First-principles data

According to LDA, Sc3HfGa2C2 in #156 has a ΔEf of -0.6 eV atom⁻¹. According to vdW-DF3-opt2, Cs3RbPd2Se4 in C2 has a ΔEf of -0.9 eV atom⁻¹. At the PBEsol level, Cd3Zn3S4Se2 in P3m1 shows a ΔEf of -0.7 eV atom⁻¹. According to r2SCAN, Ti2Ge in #140 has a ΔEf of -0.6 eV atom⁻¹.